First-principles data

Compound & Space group & Method & Formation energy [eV/atom] \\
\hline
Tc$_{2}$NbSi & Fm$\bar{3}$m & r2SCAN & -0.50 \\
CuNa$_{2}$F$_{4}$ & P2$_{1}$/c & r²SCAN+rVV10 & -2.54 \\